According to r2SCAN, an O atom (bonded to 3 Ga; 2.95 Å from the defect) at an O vacancy holding two H (charge 0; as two H on metals; the missing O was bonded to 2 In and 2 Ga; nearest metals Ga at 2.0 Å, Ga at 2.0 Å, In at 2.6 Å, In at 2.6 Å and Ga at 3.5 Å) in a-InGaO (In:Ga = 2:1) (remark: not checked against measurements; a learned potential made the glass; with the core hole its sign may differ) has an initial-state O 1s core-level shift (CLS) from the mean O binding energy in the defect-free film of 0.81 eV and a change in the atom's initial-state O 1s binding energy on introducing the defect of -0.08 eV.